Simulation summary

Calculations on B replacing Si in zincblende Si0.5Ge0.5 (an ordered alloy, in its lowest form at each charge) with r2SCAN (remark: the same atoms are lower as another defect; not checked against measurements) yield a V_rel (q = -1, EF = VBM) of -17.3 Å^3, a ΔV_rel (q = -1, EF = EC) of -14.5 Å^3, a formation energy shift per percent of tensile biaxial (001) strain, q = -1, at EF = EV of 118 meV/% and a strain derivative of the defect formation energy under uniaxial tension along [110], charge state -1, Fermi level at the VBM of 57 meV/%. With r2SCAN, we obtain for Ti replacing Hf adjacent to F replacing O in orthorhombic hafnium oxide (HfO2) in Pca2_1 (in its lowest form at each charge) (remark: not checked against measurements) a relaxation volume in charge state 0 of -1.3 Å^3.